| compound | case | functional | remark | relative energy E_rel (bulk P42/mnm rutile = 0) [meV per cation] |
|---|---|---|---|---|
| substrate-free TiO₂ film (tetragonal rutile, P42/mnm) with (100) orientation and 10 layers of cations | nothing adsorbed on either face | LDA on r2SCAN+rVV10 geometries | not checked against measurements; these methods wrongly put other TiO2 phases below rutile | 181.9 |